Calculations on a Pb-for-Si substitution (site 3 of 3) in Si6C5Ge (P31m) (1 in 18) with HSE06@PBE yield a calculated largest gap near E_F of 1.945 eV and a calculated occupied-unoccupied gap of 1.945 eV.
With r²SCAN+D3(BJ), we obtain for a neutral vacancy on the Sc sublattice in Sc3Al2GaN6 (R3) (24-atom cell) a calculated largest gap near E_F of 1.477 eV and a calculated occupied-unoccupied gap of 0.050 eV.
Calculations on a P-for-Si substitution (site 8 of 9) in ordered Ge0.25Si0.75 (P3m1) (1 in 27) with HSEsol yield a calculated largest gap near E_F of 0.509 eV and a calculated occupied-unoccupied gap of 0.000 eV.
With PBEsol, we obtain for ordered Si0.5Ge0.5 (P3m1) a calculated largest gap near E_F of 0.334 eV and a calculated occupied-unoccupied gap of 0.334 eV. Experiment gives Si0.5Ge0.5 (alloy, amorphous) an optical gap of 1.43 eV (film, hydrogenated a-Si,Ge:H, about 50 at.% Ge, magnetron sputtered, Tauc plot).
Calculations on a neutral P interstitial in GaAl2PAs2 (Pm) (24-atom cell) with vdW-DF (remark: doubtful: the moment doesn't fit the electron count, so bands are partly filled on this k-mesh) yield a calculated largest gap near E_F of 0.578 eV and a calculated occupied-unoccupied gap of 0.000 eV.
Calculations on a neutral vacancy on the S sublattice (next to 6 Pb) in Pb2CdS2Se (P3m1) (24-atom cell) with PBEsol yield a calculated largest gap near E_F of 0.367 eV and a calculated occupied-unoccupied gap of 0.367 eV.
With r2SCAN, we obtain for Sb substituting for S in Cd4S3Se (P-43m) (1 in 12) a calculated largest gap near E_F of 0.605 eV and a calculated occupied-unoccupied gap of 0.000 eV.
With HSE06, we obtain for an Al-for-Ge substitution (site 1 of 2) in ScGe2SbTe5 (P3m1) (1 in 8) a calculated largest gap near E_F of 0.310 eV, a calculated occupied-unoccupied gap of 0.037 eV and a largest local spin magnetic moment μ_spin of 0.189 μB.